Simulation summary

[r2SCAN] YSi2 (Fddd): D(E) averaged from about 0.4 eV below to about 0.4 eV above EF = 0.413 states/eV per atom
[PBEsol] ScCuCo₂C (No. 123): D(E) averaged from about 0.4 eV below to about 0.4 eV above EF = 0.743 states/eV per atom, maximum phonon frequency at Γ (simulation cell) = 703.9 1/cm
[MS-PBEl] MgMo₂O₄ (No. 227), pressurized to 12 GPa: D(E) averaged from about 0.4 eV below to about 0.4 eV above EF = 0.435 states/eV per atom
[BLYP] CrMo₂Ir₆Zn₃ (No. 65): D(E) averaged from about 0.4 eV below to about 0.4 eV above EF = 0.595 states/eV per atom